When Fe₂P₂O₇ (ferrous pyrophosphate) (space group P2₁/c) is calculated with r2SCAN+U, the mean on site force constant (Fe) is 155 N/m, the mean on site force constant (P) is 1001 N/m and the mean on site force constant (O) is 360 N/m. When Y₂(CN₂)₃ (yttrium carbodiimide) (space group R3̄c) is calculated with DFT-r2SCAN, the mean on site force constant (Y) is 211 N/m, the mean on site force constant (C) is 893 N/m and the mean on site force constant (N) is 514 N/m.